{"formula": "magnesium tantalate (MgTa₂O₆)", "sg": "No. 12", "xc": "hybrid DFT (HSE06)", "mean distance from the Ta site to its 5 nearest neighbours [Å]": 1.957}
{"formula": "tantalum monosulfide (TaS)", "sg": "No. 8", "xc": "DFT (r2SCAN)", "mean distance from the Ta site to its 5 nearest neighbours [Å]": 2.499}